{"formula": "Mg4As2Te", "sg": "R-3m", "xc": "r²SCAN", "computed band gap [eV]": 0.6}
{"formula": "NiSnF8", "sg": "P-1", "xc": "r2SCAN+rVV10", "bulk modulus [GPa]": 36}
{"formula": "BaOSSnY2", "sg": "P4/nmm", "xc": "r2SCAN+rVV10", "volume [Å³ per atom]": 25}
{"formula": "(10-1) AlNiO2 surface", "sg": "C2/m", "xc": "PET-MAD, on structures that it relaxed and DFT didn't", "remark": "on (10−1), O next to Ni, H to O", "barrier to splitting gaseous H2O by a learned potential, which relaxed the structures [eV]": 0.21, "barrier to splitting adsorbed H2O by a learned potential, which relaxed the structures [eV]": 0.89, "transition-state energy for splitting H2O by a learned potential, which relaxed the structures [eV]": 0.21, "energy of H2O's fragments side by side by a learned potential, which relaxed the structures [eV]": 0.20}
{"formula": "(101) Li2NiSb2Zn surface", "sg": "I-42d", "xc": "r²SCAN", "remark": "on the first side of (101), next to Li and Ni", "energy of H2's fragments side by side in r2SCAN [eV]": -0.57}
{"formula": "(100) N10Ti9 surface", "sg": "Cmmm", "xc": "r²SCAN", "surface energy [J/m²]": 1.4}
{"formula": "MoN3Nb", "sg": "Cmcm", "xc": "GGA-PBEsol", "volume [Å³ per atom]": 11}
{"formula": "Cd2SeS", "sg": "R-3m", "xc": "r2SCAN+rVV10", "formation energy [eV per atom]": -0.7}
{"formula": "AgAl7F24", "sg": "P-1", "xc": "r2SCAN0", "computed band gap [eV]": 4.7}
{"formula": "Fe23B6", "sg": "Cmmm", "case": "(010) surface", "xc": "RPBE", "adsorption energy of N by RPBE [eV]": -1.00}
{"formula": "Cd2S4Sn", "sg": "I-4", "xc": "HSE06+D3", "net magnetic moment [μB per atom]": 0.0}
{"formula": "(101) Ag15B8CuGa8O32 surface", "sg": "C2", "xc": "r²SCAN", "remark": "may be polar", "surface energy [J/m²]": 0.6}